Computed values

We ran DFT (r2SCAN) on a Si_Sb center (site 2 of 2) in a sheet of BiSb3O4Br4 (1 in 6) (remark: doubtful) and found that its net spin moment of the cell is 0.111 μB and its largest spin moment on one atom is 0.016 μB.
We ran PBE+D3(BJ) on a V_P⁰ center in hexagonal AlBNP (P-6m2, #187) (48-atom cell) and found that its net spin moment of the cell is 0.924 μB and its largest spin moment on one atom is 0.066 μB.
We ran DFT-PBEsol on a Ga_Ge center in monoclinic Na2GeO3 (Cm, #8) (1 in 6) and found that its net spin moment of the cell is 1 μB and its largest spin moment on one atom is 0.311 μB.
We ran DFT (r2SCAN) on a vanadium substitutional on W in cubic WS3 (Pm-3m, #221) (1 in 8) (remark: doubtful) and found that its net spin moment of the cell is 0.999 μB.
We ran WC on a Ga_Ge center (site 2 of 3) in monoclinic ordered Ge1.5Si1.5N4 (Pm, #6) (1 in 6) (remark: doubtful: the moment doesn't fit the electron count, so bands are partly filled on this k-mesh) and found that its net spin moment of the cell is 0.747 μB and its largest spin moment on one atom is 0.095 μB.
When an In_Si center in rhombohedral ordered MgSn0.5Si0.5O3 (R3, #146) (1 in 4) is calculated with DFT (r2SCAN), the net spin moment of the cell is 1 μB and the largest spin moment on one atom is 0.073 μB.
We ran hybrid DFT (HSE06) on a vanadium substitutional on Ta in hexagonal TaWS4 (P-6m2, #187) (1 in 4) and found that its net spin moment of the cell is 1.903 μB and its largest spin moment on one atom is 1.625 μB.
We ran DFT-PBEsol on a V_Ti⁰ center in LiNbO3-type TiMnO3 (40-atom cell) and found that its net spin moment of the cell is 0.001 μB and its largest spin moment on one atom is 4.155 μB.
When Bi substituting for Ti (site 2 of 2) in BaSrTi2O6 (R3m) (1 in 8) is calculated with PBE+U (remark: doubtful), the net spin moment of the cell is 0.407 μB and the largest spin moment on one atom is 0.053 μB.
When a neutral P vacancy in In2PAs (R3m) (28-atom cell) is calculated with DFT-PBE (remark: doubtful), the net spin moment of the cell is 0.244 μB and the largest spin moment on one atom is 0.019 μB.
We ran PW91 on a Ta_Hf center (8-fold site) in orthorhombic ordered Hf0.75Ti0.25O2 (Fmm2, #42) (1 in 6) (remark: doubtful) and found that its net spin moment of the cell is 1 μB.
We ran DFT-PBEsol on a Mg_Bi center in α-BiFeO3 (1 in 6) and found that its net spin moment of the cell is 0.994 μB and its largest spin moment on one atom is 3.613 μB.
When a Bi_Nb center (next to 3 C and 2 N) in hexagonal Nb3VC2N2 (P-6m2, #187) (16.7% Bi) is calculated with DFT-PBEsol (remark: doubtful), the net spin moment of the cell is 0.006 μB and the largest spin moment on one atom is 0.005 μB.
When Sn substituting for P (site 4 of 7) in Ga3Al4P7 (R3m) (3.57% Sn) is calculated with BLYP (remark: doubtful: the moment doesn't fit the electron count, so bands are partly filled on this k-mesh), the net spin moment of the cell is 0.549 μB and the largest spin moment on one atom is 0.179 μB.
We ran DFT-PBE on an As_i⁰ center in triclinic ordered Ga0.75Al0.25As (P1, #1) (32-atom cell) and found that its net spin moment of the cell is 0.911 μB and its largest spin moment on one atom is 0.127 μB.
When a Si_N center in orthorhombic BN (Cmc2_1, #36) (under +1.6% of biaxial strain in the (11-20) plane, 1 in 16) is calculated with PBE+D3(BJ), the net spin moment of the cell is 0.998 μB and the largest spin moment on one atom is 0.196 μB.
We ran DFT (r2SCAN) on an As_Te center (site 1 of 2) in trigonal Mg3STe2 (P3m1, #156) (1 in 8) (remark: doubtful: the moment doesn't fit the electron count, so bands are partly filled on this k-mesh) and found that its net spin moment of the cell is 0.778 μB and its largest spin moment on one atom is 0.229 μB.
When a V_Si⁰ center (next to 4 Sn) in trigonal Sn2SiGe3 (P3m1, #156) (36-atom cell) is calculated with WC (remark: doubtful), the net spin moment of the cell is 0.146 μB and the largest spin moment on one atom is 0.023 μB.
We ran DFT-PBEsol on a neutral Te vacancy (next to 5 Bi and 1 Sb) in a sheet of Bi3SbSe3Te3 (20-atom cell) (remark: doubtful) and found that its net spin moment of the cell is 0.214 μB and its largest spin moment on one atom is 0.036 μB.
We ran PBE+D3 on a neutral Sn vacancy (site 4 of 4) in SnC (P63mc) (48-atom cell) (remark: doubtful: the moment doesn't fit the electron count, so bands are partly filled on this k-mesh) and found that its net spin moment of the cell is 2.773 μB and its largest spin moment on one atom is 0.235 μB.
When a F_i⁰ center in anti-La2O3-type Mg3Sb2 (30-atom cell) is calculated with AM05 (remark: doubtful), the net spin moment of the cell is 0.435 μB and the largest spin moment on one atom is 0.083 μB.
We ran DFT-PBEsol on a Hf_V center in tetragonal Na3VO4 (I-42m, #121) (under +2.4% of biaxial strain in the (001) plane, 1 in 4) and found that its net spin moment of the cell is 1 μB and its largest spin moment on one atom is 0.169 μB.
We ran DFT-PBEsol on a Cu_Mg center in triclinic MgSiO3 (P-1, #2) (1 in 6) and found that its net spin moment of the cell is 1 μB and its largest spin moment on one atom is 0.639 μB.
When a V_Tl⁰ center (next to 3 P and 1 Sb) in trigonal Tl3Al3P3SbAs2 (P31m, #157) (36-atom cell) is calculated with DFT (LDA), the net spin moment of the cell is 1.009 μB and the largest spin moment on one atom is 0.213 μB.
We ran PBEsol+D3(BJ) on a N_O center in rhombohedral Li2O (R-3m, #166) (under +2% of biaxial strain in the (111) plane, 25% N) and found that its net spin moment of the cell is 1 μB and its largest spin moment on one atom is 0.585 μB.
We ran DFT-PBE on a Se_I center in tetragonal ordered RbBr0.5I0.5 (P4/mmm, #123) (1 in 8) and found that its net spin moment of the cell is 1.002 μB and its largest spin moment on one atom is 0.484 μB.
We ran revPBE on a V_Mg⁰ center in normal spinel MgGa2O4 (28-atom cell) and found that its net spin moment of the cell is 2 μB and its largest spin moment on one atom is 0.393 μB.
When a V_Sn⁰ center (4-fold site) in spinel Sn3N4 (28-atom cell) is calculated with DFT-PBE (remark: doubtful: the moment doesn't fit the electron count, so bands are partly filled on this k-mesh), the net spin moment of the cell is 0.886 μB and the largest spin moment on one atom is 0.079 μB.
When a neutral Ta vacancy (site 2 of 2) in CaZrTa2O8 (C2) (24-atom cell) is calculated with DFT-PBEsol (remark: doubtful), the net spin moment of the cell is 5 μB and the largest spin moment on one atom is 0.870 μB.
When a Ge_Co center in 2H delafossite AgCoO2 (1 in 8) is calculated with r2SCANh (remark: doubtful), the net spin moment of the cell is 0.500 μB and the largest spin moment on one atom is 0.147 μB.
When a Ga_Si center (site 2 of 2) in tetragonal ordered Ge0.5Si2.5N4 (I-4, #82) (1 in 20) is calculated with DFT-PBEsol, the net spin moment of the cell is 1 μB and the largest spin moment on one atom is 0.056 μB.
When V substituting for Si (site 2 of 2) in HfZrSi2O8 (Cm) (25% V) is calculated with LDA+U, the net spin moment of the cell is 1 μB and the largest spin moment on one atom is 0.974 μB.